DFT results

PBEsol run on monoclinic ZnAlGaSe2Te2 (C2) finished: static dielectric constant ε_0 = 11.4
PET-OMat-S (machine-learned potential) run on monoclinic Sr3Ca3Zn2 (P2/m) finished: bulk modulus B_0 = 18 GPa
PET-OMat-S (machine-learned potential) run on tetragonal HfTi5Ge4 (P4/m) finished: volume = 16.7 Å3/atom
PET-OMat-S (machine-learned potential) run on TiV2CN2 (I4/mmm) finished: elastic Debye temperature θ_D = 858.1 K